{"compound": "Si in place of Hf at the 180° domain wall on (110) in polar orthorhombic (Pca21) Hf0.5Zr0.5O2", "system": "with the tetragonal pattern reversed and the polar layers in register, cations ordered in planes that alternate along c, charge 0, defect at (0.5, 0.5, 0) of the non-polar parent's cell, one defect per 74 Å² of wall, wall moving with oxygen crossing the cation plane", "method": "HSE06 on r2SCAN+rVV10 geometries", "remark": "not checked against measurements; depends on the cell's width", "domain-wall propagation barrier in the absence of the defect, at equal wall area [eV]": 0.283}
{"compound": "substitutional Y_Zr defect at the (100) 180° domain wall of Pca2_1 ZrO₂", "system": "with the tetragonal pattern reversed and the polar layers in register, charge -1, defect at (0, 0, 0) of the non-polar parent's cell, one defect per 51 Å² of wall, wall moving with oxygen crossing the cation plane", "method": "LDA on r2SCAN+rVV10 geometries", "remark": "not checked against measurements", "domain-wall propagation barrier in the absence of the defect, at equal wall area [eV]": 0.103}
{"compound": "Fe in place of Ti at the 180° domain wall on (100) in tetragonal PbTiO3", "system": "with a and b clamped to SrTiO3, charge -1, defect at (0.5, 0.5, 0.5) of the non-polar parent's cell, one defect per 65 Å² of wall, wall moving held flat", "method": "PBEsol on r2SCAN+rVV10 geometries", "remark": "not checked against measurements", "domain-wall propagation barrier in the absence of the defect, at equal wall area [eV]": 0.317}
{"compound": "paired Al_Hf and V_O at the 180° DW on (010) in o-HfO₂ (Pca2_1)", "system": "Pbca-type wall reversing the tetragonal pattern but keeping polar-layer registry, q = +1 complex involving a 3-coordinate O site, at (0, 0, 0) and (0.25, -0.25, -0.25) in the paraelectric parent cell, one per 53 Å² of wall, switching path with O going through the cation plane", "method": "LDA on r2SCAN+rVV10 geometries", "remark": "not checked against measurements", "domain-wall propagation barrier in the absence of the defect, at equal wall area [eV]": 0.840}
{"compound": "substitutional Gd_Hf defect at the (010) 180° domain wall of Pca2_1 HfO₂", "system": "wall without tetragonal-mode reversal or polar-layer shift, moving with O kept inside its cation tetrahedron, one q = -1 defect per 53 Å² of wall, located at (0, 0, 0) in the non-polar parent cell", "method": "HSE06 on r2SCAN+rVV10 geometries", "remark": "not checked against measurements", "domain-wall propagation barrier in the absence of the defect, at equal wall area [eV]": 0.254}
{"compound": "substitutional Ta_Hf defect at the (100) 180° domain wall of Pca2_1 HfO₂", "system": "wall without tetragonal-mode reversal or polar-layer shift, moving with O kept inside its cation tetrahedron, one q = +1 defect per 51 Å² of wall, located at (0, 0, 0) in the non-polar parent cell", "method": "HSE06 on r2SCAN+rVV10 geometries", "remark": "not checked against measurements; depends on the cell's width", "domain-wall propagation barrier in the absence of the defect, at equal wall area [eV]": 0.337}
{"compound": "Si_Al at the 180° domain wall parallel to (101̄0) in hexagonal wurtzite AlN", "system": "IDB* zigzag inversion boundary, net charge +1 on the defect, defect density on the wall 1 per 185 Å², wall moving as a whole flat front", "method": "PBEsol on r2SCAN+rVV10 geometries", "remark": "not checked against measurements", "domain-wall propagation barrier in the absence of the defect, at equal wall area [eV]": 5.594}
{"compound": "Hf_Al at the 180° domain wall parallel to (101̄0) in hexagonal wurtzite AlN", "system": "IDB* zigzag inversion boundary, net charge +1 on the defect, defect density on the wall 1 per 185 Å², wall moving as a whole flat front", "method": "HSE06 on r2SCAN+rVV10 geometries", "remark": "not checked against measurements", "domain-wall propagation barrier in the absence of the defect, at equal wall area [eV]": 5.947}
{"compound": "V_O at the 180° domain wall parallel to (010) in the polar orthorhombic Pca2₁ phase of HfO₂", "system": "opposite tetragonal-mode signs in the two domains, no polar-layer offset (locally Pbca), q = +2, defect at nonpolar parent coordinates (0.25, 0.75, 0.25), 3-coordinate O site, 53 Å² of DW per defect, DW motion with O crossing the cation plane", "method": "LDA on r2SCAN+rVV10 geometries", "remark": "not checked against measurements", "domain-wall propagation barrier in the absence of the defect, at equal wall area [eV]": 0.840}
{"compound": "a proton bound to O at the 180° domain wall on (100) in tetragonal PbTiO3", "system": "with a and b clamped to SrTiO3, charge +1, defect at (0, 0.5, 0.5) of the non-polar parent's cell, one defect per 65 Å² of wall, wall moving held flat", "method": "LDA on r2SCAN+rVV10 geometries", "remark": "not checked against measurements; may not be converged with the cell's length", "domain-wall propagation barrier in the absence of the defect, at equal wall area [eV]": 0.360}
{"compound": "paired Y_Hf and V_O at the 180° DW on (010) in o-HfO₂ (Pca2_1)", "system": "Pbca-type wall reversing the tetragonal pattern but keeping polar-layer registry, q = +1 complex involving a 3-coordinate O site, at (0, 0, 0) and (0.25, -0.25, -0.25) in the paraelectric parent cell, one per 53 Å² of wall, switching path with O going through the cation plane", "method": "r2SCAN on r2SCAN+rVV10 geometries", "remark": "not checked against measurements", "domain-wall propagation barrier in the absence of the defect, at equal wall area [eV]": 0.856}
{"compound": "Si in place of Hf at the head-to-tail 90° domain wall on (011) in polar orthorhombic (Pca21) HfO2", "system": "a twin that exchanges b and c, by the operation (a,c,b), charge 0, defect at (0, 0, 0) of the non-polar parent's cell, one defect per 74 Å² of wall, wall moving with oxygen staying in its cation tetrahedron", "method": "r2SCAN+rVV10", "remark": "not checked against measurements", "domain-wall propagation barrier in the absence of the defect, at equal wall area [eV]": 0.069}
{"compound": "substitutional Nb_Hf defect at the (100) 180° domain wall of Pca2_1 HfO₂", "system": "wall without tetragonal-mode reversal or polar-layer shift, moving with O kept inside its cation tetrahedron, one q = +1 defect per 51 Å² of wall, located at (0, 0, 0) in the non-polar parent cell", "method": "LDA on r2SCAN+rVV10 geometries", "remark": "not checked against measurements; depends on the cell's width", "domain-wall propagation barrier in the absence of the defect, at equal wall area [eV]": 0.316}
{"compound": "substitutional N_O defect at the (010) 180° domain wall of Pca2_1 HfO₂", "system": "with the tetragonal pattern kept and the polar layers in register, at -1% biaxial strain across the polar axis, charge -1, defect at (0.25, 0.25, 0.25) of the non-polar parent's cell, 4-fold O site, one defect per 53 Å² of wall, wall moving with oxygen staying in its cation tetrahedron", "method": "PBEsol on r2SCAN+rVV10 geometries", "remark": "not checked against measurements", "domain-wall propagation barrier in the absence of the defect, at equal wall area [eV]": 0.182}
{"compound": "Sn_Al at the 180° domain wall parallel to (101̄0) in hexagonal wurtzite AlN", "system": "IDB* zigzag inversion boundary, net charge +1 on the defect, defect density on the wall 1 per 93 Å², wall moving as a whole flat front", "method": "PBEsol on r2SCAN+rVV10 geometries", "remark": "not checked against measurements", "domain-wall propagation barrier in the absence of the defect, at equal wall area [eV]": 2.868}
{"compound": "proton bound to O at the 180° domain wall on (11-20) in R3c LiTaO3", "system": "Y wall, q = +1, defect at rhombohedral fractional coordinates (0.625, 0.875, 0.25) of the non-polar parent, wall area per defect 81 Å²", "method": "r2SCAN+rVV10", "remark": "not checked against measurements", "domain-wall propagation barrier in the absence of the defect, at equal wall area [eV]": 0.130}